Calculated properties

At the PBE0-D3(BJ)//ωB97X-D3(BJ) level, the gas-phase ion-pair formation e⁻ + MgCl(OiPr) → MgCl⁻ + OiPr⁺ (rearranged) + e⁻ (remark: not checked against measurements) shows a thermochemical threshold energy at 0 K of 7.97 eV.
At the RPBE level, the Al vacancy on Al/Y-terminated D019 Al3Y(10-10) (bulk-truncated surface, most stable termination) (remark: not checked against measurements) shows an effective formation energy (against the bulk, stoichiometric crystal at 300 °C) of 1.07 eV.